Simulation summary

| Compound | Symmetry | Case | Method | Remark | Result |
|---|---|---|---|---|---|
| ZnFe2Au | P4/mmm | - | MN12-SX | - | calculated band gap 0.0 eV |
| In4P2AsSb | P-4m2 | - | GGA-PBEsol | - | heat of formation -0.1 eV per atom |
| CuBa2S3 | Immm | - | MACE-MPA-0 (machine-learned potential) | without LO-TO splitting | ω_max(Γ) 282 cm^-1 |
| Al3Ga5Sb4As4 | Amm2 | +3% uniaxial strain along [100] | GGA-PBEsol | - | strain energy per atom 6.285 meV per atom; axial stress under uniaxial loading (tensile positive) 2.565 GPa |